DFT results

According to LAK, Nb2CN (P4/mmm) (+4.5% uniaxial strain along [100]) has a DOS within ~0.2 eV of E$_{F}$ of 0.459 states/eV per atom, an average Fermi velocity of 7.704 10⁵ m/s, a total energy per atom referenced to zero strain of 26.55 meV atom⁻¹ and a uniaxial stress (tension positive) of 15.45 GPa.